Within r2SCAN + a Boltzmann size-effect model, Al$_{4}$Ca (I4/mmm) (J ∥ [100] on (001), single crystal, Fuchs-Sondheimer-type diffuse surfaces with p = 0) (remark: not checked against measurements; its bulk resistivity comes from a calculation that missed its lab check) is found to have a 295 K resistivity of a square nanowire, 5 nm × 5 nm cross-section of 43.7 μΩ-cm, a 295 K resistivity of a square nanowire, 10 nm × 10 nm cross-section of 30.6 μΩ-cm and a 295 K resistivity of a square nanowire, 20 nm × 20 nm cross-section of 24.0 μΩ-cm.
Re$_{3}$N (P$\bar{6}$m2) (J ∥ [1$\bar{1}$00] on (11$\bar{2}$0), single crystal, Fuchs-Sondheimer-type diffuse surfaces with p = 0) was studied in r2SCAN + a Boltzmann size-effect model (remark: not checked against measurements; its bulk resistivity comes from a calculation that missed its lab check), where its 295 K resistivity of a square nanowire, 5 nm × 5 nm cross-section equals 34.0 μΩ-cm, its 295 K resistivity of a square nanowire, 10 nm × 10 nm cross-section equals 25.1 μΩ-cm and its 295 K resistivity of a square nanowire, 20 nm × 20 nm cross-section equals 20.7 μΩ-cm.
Within r2SCAN + a Boltzmann size-effect model, NiB (Cmcm) (J ∥ [100] on (001), single crystal, Fuchs-Sondheimer-type diffuse surfaces with p = 0) (remark: not checked against measurements; its bulk resistivity comes from a calculation that missed its lab check) is found to have a 295 K resistivity of a square nanowire, 5 nm × 5 nm cross-section of 47.4 μΩ-cm, a 295 K resistivity of a square nanowire, 10 nm × 10 nm cross-section of 28.8 μΩ-cm and a 295 K resistivity of a square nanowire, 20 nm × 20 nm cross-section of 19.6 μΩ-cm.
Within r2SCAN + a Boltzmann size-effect model, YRh$_{2}$Si$_{2}$ (I4/mmm) ((100) single crystal, in-plane transport perpendicular to [010], fully diffuse surface scattering (p = 0)) (remark: not checked against measurements; its bulk resistivity comes from a calculation that missed its lab check) is found to have a 295 K resistivity of a square nanowire, 5 nm × 5 nm cross-section of 29.4 μΩ-cm, a 295 K resistivity of a square nanowire, 10 nm × 10 nm cross-section of 20.5 μΩ-cm and a 295 K resistivity of a square nanowire, 20 nm × 20 nm cross-section of 16.1 μΩ-cm.
Within r2SCAN+SOC + a Boltzmann size-effect model, Heusler Cu$_{2}$HfAl (grain-boundary-free, perfectly rough surfaces (p = 0), orientationally averaged) (remark: not checked against measurements; its bulk resistivity comes from a calculation that missed its lab check) is found to have a 295 K resistivity of a square nanowire, 5 nm × 5 nm cross-section of 36.7 μΩ-cm, a 295 K resistivity of a square nanowire, 10 nm × 10 nm cross-section of 24.5 μΩ-cm, a 295 K resistivity of a square nanowire, 20 nm × 20 nm cross-section of 18.5 μΩ-cm and a 295 K resistivity of a square nanowire, 50 nm × 50 nm cross-section of 15.1 μΩ-cm.
fluorite-type PtAl$_{2}$ (Fm$\bar{3}$m) (grain-boundary-free, perfectly rough surfaces (p = 0), orientationally averaged) was studied in r2SCAN + a Boltzmann size-effect model (remark: not checked against measurements; its bulk resistivity comes from a calculation that missed its lab check), where its 295 K resistivity of a square nanowire, 5 nm × 5 nm cross-section equals 22.8 μΩ-cm, its 295 K resistivity of a square nanowire, 10 nm × 10 nm cross-section equals 14.7 μΩ-cm, its 295 K resistivity of a square nanowire, 20 nm × 20 nm cross-section equals 10.6 μΩ-cm and its 295 K resistivity of a square nanowire, 50 nm × 50 nm cross-section equals 8.21 μΩ-cm.
MgNi2Sn (Fm-3m) ((110) top surface, current in that plane and perpendicular to [1-10], single crystal with fully diffuse surfaces) was studied in r2SCAN + a Boltzmann size-effect model (remark: not checked against measurements; its bulk resistivity comes from a calculation that missed its lab check), where its 295 K resistivity of a square nanowire, 5 nm × 5 nm cross-section equals 27.7 μΩ-cm, its 295 K resistivity of a square nanowire, 10 nm × 10 nm cross-section equals 18.8 μΩ-cm and its 295 K resistivity of a square nanowire, 20 nm × 20 nm cross-section equals 13.8 μΩ-cm.
fluorite-type PtIn$_{2}$ (grain-boundary-free, perfectly rough surfaces (p = 0), orientationally averaged) was studied in r2SCAN + a Boltzmann size-effect model (remark: not checked against measurements; its bulk resistivity comes from a calculation that missed its lab check), where its 295 K resistivity of a square nanowire, 5 nm × 5 nm cross-section equals 24.1 μΩ-cm, its 295 K resistivity of a square nanowire, 10 nm × 10 nm cross-section equals 14.8 μΩ-cm, its 295 K resistivity of a square nanowire, 20 nm × 20 nm cross-section equals 10.1 μΩ-cm and its 295 K resistivity of a square nanowire, 50 nm × 50 nm cross-section equals 7.34 μΩ-cm.
MgAg2Zn (Fm-3m) ((001) top surface, current in that plane and perpendicular to [110], single crystal with fully diffuse surfaces) was studied in r2SCAN + a Boltzmann size-effect model (remark: not checked against measurements; its bulk resistivity comes from a calculation that missed its lab check), where its 295 K resistivity of a square nanowire, 5 nm × 5 nm cross-section equals 24.0 μΩ-cm, its 295 K resistivity of a square nanowire, 10 nm × 10 nm cross-section equals 14.2 μΩ-cm and its 295 K resistivity of a square nanowire, 20 nm × 20 nm cross-section equals 9.22 μΩ-cm.
B2 MgAu (grain-boundary-free, perfectly rough surfaces (p = 0), orientationally averaged) was studied in r2SCAN+SOC + a Boltzmann size-effect model (remark: not checked against measurements; its bulk resistivity comes from a calculation that missed its lab check), where its 295 K resistivity of a square nanowire, 5 nm × 5 nm cross-section equals 25.1 μΩ-cm, its 295 K resistivity of a square nanowire, 10 nm × 10 nm cross-section equals 16.0 μΩ-cm, its 295 K resistivity of a square nanowire, 20 nm × 20 nm cross-section equals 11.3 μΩ-cm and its 295 K resistivity of a square nanowire, 50 nm × 50 nm cross-section equals 8.65 μΩ-cm.
Within PBEsol + a Boltzmann size-effect model, LuNi$_{2}$Ge$_{2}$ (I4/mmm) (grain-boundary-free, perfectly rough surfaces (p = 0), orientationally averaged) (remark: not checked against measurements; its bulk resistivity comes from a calculation that missed its lab check) is found to have a 295 K resistivity of a square nanowire, 5 nm × 5 nm cross-section of 48.3 μΩ-cm, a 295 K resistivity of a square nanowire, 10 nm × 10 nm cross-section of 36.7 μΩ-cm, a 295 K resistivity of a square nanowire, 20 nm × 20 nm cross-section of 30.8 μΩ-cm and a 295 K resistivity of a square nanowire, 50 nm × 50 nm cross-section of 27.4 μΩ-cm.
Within r2SCAN + a Boltzmann size-effect model, SrNi2Ge (P63/mmc) ((10-11) top surface, current along [-12-10], single crystal with fully diffuse surfaces) (remark: not checked against measurements; its bulk resistivity comes from a calculation that missed its lab check) is found to have a 295 K resistivity of a square nanowire, 5 nm × 5 nm cross-section of 19.4 μΩ-cm, a 295 K resistivity of a square nanowire, 10 nm × 10 nm cross-section of 13.5 μΩ-cm and a 295 K resistivity of a square nanowire, 20 nm × 20 nm cross-section of 10.5 μΩ-cm.
PtCu3 (Pm-3m) ((001) top surface, current along [100], single crystal with fully diffuse surfaces) was studied in r2SCAN + a Boltzmann size-effect model (remark: not checked against measurements; its bulk resistivity comes from a calculation that missed its lab check), where its 295 K resistivity of a square nanowire, 5 nm × 5 nm cross-section equals 17.1 μΩ-cm, its 295 K resistivity of a square nanowire, 10 nm × 10 nm cross-section equals 10.4 μΩ-cm and its 295 K resistivity of a square nanowire, 20 nm × 20 nm cross-section equals 6.83 μΩ-cm.
Mg$_{2}$Rh (I4/mmm) ((110) single crystal, in-plane transport perpendicular to [1$\bar{1}$0], fully diffuse surface scattering (p = 0)) was studied in r2SCAN + a Boltzmann size-effect model (remark: not checked against measurements; its bulk resistivity comes from a calculation that missed its lab check), where its 295 K resistivity of a square nanowire, 5 nm × 5 nm cross-section equals 24.4 μΩ-cm, its 295 K resistivity of a square nanowire, 10 nm × 10 nm cross-section equals 14.3 μΩ-cm and its 295 K resistivity of a square nanowire, 20 nm × 20 nm cross-section equals 9.23 μΩ-cm.
tetragonal Al$_{3}$Zr (top surface (110), transport along [1$\bar{1}$0], monocrystalline, completely diffuse boundary scattering, D0_23 ordering) was studied in r2SCAN + a Boltzmann size-effect model (remark: not checked against measurements; its bulk resistivity comes from a calculation that missed its lab check), where its 295 K resistivity of a square nanowire, 5 nm × 5 nm cross-section equals 28.9 μΩ-cm, its 295 K resistivity of a square nanowire, 10 nm × 10 nm cross-section equals 19.8 μΩ-cm and its 295 K resistivity of a square nanowire, 20 nm × 20 nm cross-section equals 14.5 μΩ-cm.
NiAs-type PtBi (P63/mmc) ((0001) top surface, current in that plane and perpendicular to [11-20], single crystal with fully diffuse surfaces) was studied in r2SCAN + a Boltzmann size-effect model (remark: not checked against measurements; its bulk resistivity comes from a calculation that missed its lab check), where its 295 K resistivity of a square nanowire, 5 nm × 5 nm cross-section equals 28.4 μΩ-cm, its 295 K resistivity of a square nanowire, 10 nm × 10 nm cross-section equals 19.4 μΩ-cm and its 295 K resistivity of a square nanowire, 20 nm × 20 nm cross-section equals 14.8 μΩ-cm.
Within r2SCAN + a Boltzmann size-effect model, PdBi (P6$_{3}$/mmc) ((10$\bar{1}$0) single crystal, in-plane transport perpendicular to [$\bar{1}$2$\bar{1}$0], fully diffuse surface scattering (p = 0)) (remark: not checked against measurements; its bulk resistivity comes from a calculation that missed its lab check) is found to have a 295 K resistivity of a square nanowire, 5 nm × 5 nm cross-section of 43.1 μΩ-cm, a 295 K resistivity of a square nanowire, 10 nm × 10 nm cross-section of 27.8 μΩ-cm and a 295 K resistivity of a square nanowire, 20 nm × 20 nm cross-section of 19.8 μΩ-cm.
Within r2SCAN + a Boltzmann size-effect model, CsCl-type RuSi (Pm-3m) ((001) top surface, current in that plane and perpendicular to [100], single crystal with fully diffuse surfaces) (remark: not checked against measurements; its bulk resistivity comes from a calculation that missed its lab check) is found to have a 295 K resistivity of a square nanowire, 5 nm × 5 nm cross-section of 35.8 μΩ-cm, a 295 K resistivity of a square nanowire, 10 nm × 10 nm cross-section of 20.3 μΩ-cm and a 295 K resistivity of a square nanowire, 20 nm × 20 nm cross-section of 12.3 μΩ-cm.
L12 TaRh$_{3}$ (grain-boundary-free, perfectly rough surfaces (p = 0), orientationally averaged) was studied in PBEsol + a Boltzmann size-effect model (remark: not checked against measurements; its bulk resistivity comes from a calculation that missed its lab check), where its 295 K resistivity of a square nanowire, 5 nm × 5 nm cross-section equals 27.2 μΩ-cm, its 295 K resistivity of a square nanowire, 10 nm × 10 nm cross-section equals 17.7 μΩ-cm, its 295 K resistivity of a square nanowire, 20 nm × 20 nm cross-section equals 12.8 μΩ-cm and its 295 K resistivity of a square nanowire, 50 nm × 50 nm cross-section equals 9.79 μΩ-cm.
Nb2B3 (Cmcm) ((111) top surface, current in that plane and perpendicular to [10-1], single crystal with fully diffuse surfaces) was studied in r2SCAN + a Boltzmann size-effect model (remark: not checked against measurements; its bulk resistivity comes from a calculation that missed its lab check), where its 295 K resistivity of a square nanowire, 5 nm × 5 nm cross-section equals 46.6 μΩ-cm, its 295 K resistivity of a square nanowire, 10 nm × 10 nm cross-section equals 31.3 μΩ-cm and its 295 K resistivity of a square nanowire, 20 nm × 20 nm cross-section equals 23.6 μΩ-cm.
ScCu$_{2}$Si$_{2}$ (I4/mmm) (J ∥ [1$\bar{1}$0] on (111), single crystal, Fuchs-Sondheimer-type diffuse surfaces with p = 0) was studied in r2SCAN + a Boltzmann size-effect model (remark: not checked against measurements; its bulk resistivity comes from a calculation that missed its lab check), where its 295 K resistivity of a square nanowire, 5 nm × 5 nm cross-section equals 35.9 μΩ-cm, its 295 K resistivity of a square nanowire, 10 nm × 10 nm cross-section equals 22.7 μΩ-cm and its 295 K resistivity of a square nanowire, 20 nm × 20 nm cross-section equals 15.9 μΩ-cm.
V2B3 (Cmcm) ((101) top surface, current along [10-1], single crystal with fully diffuse surfaces) was studied in r2SCAN + a Boltzmann size-effect model (remark: not checked against measurements; its bulk resistivity comes from a calculation that missed its lab check), where its 295 K resistivity of a square nanowire, 5 nm × 5 nm cross-section equals 25.6 μΩ-cm, its 295 K resistivity of a square nanowire, 10 nm × 10 nm cross-section equals 18.6 μΩ-cm and its 295 K resistivity of a square nanowire, 20 nm × 20 nm cross-section equals 15.0 μΩ-cm.
VRh$_{3}$ (Pm$\bar{3}$m) (J ∥ [10$\bar{1}$] on (111), single crystal, Fuchs-Sondheimer-type diffuse surfaces with p = 0) was studied in r2SCAN + a Boltzmann size-effect model (remark: not checked against measurements; its bulk resistivity comes from a calculation that missed its lab check), where its 295 K resistivity of a square nanowire, 5 nm × 5 nm cross-section equals 29.3 μΩ-cm, its 295 K resistivity of a square nanowire, 10 nm × 10 nm cross-section equals 19.7 μΩ-cm and its 295 K resistivity of a square nanowire, 20 nm × 20 nm cross-section equals 14.8 μΩ-cm.
Within r2SCAN + a Boltzmann size-effect model, Li (Fm-3m) ((110) top surface, current in that plane and perpendicular to [1-10], single crystal with fully diffuse surfaces) (remark: not checked against measurements) is found to have a 295 K resistivity of a square nanowire, 5 nm × 5 nm cross-section of 26.0 μΩ-cm, a 295 K resistivity of a square nanowire, 10 nm × 10 nm cross-section of 17.2 μΩ-cm and a 295 K resistivity of a square nanowire, 20 nm × 20 nm cross-section of 12.8 μΩ-cm.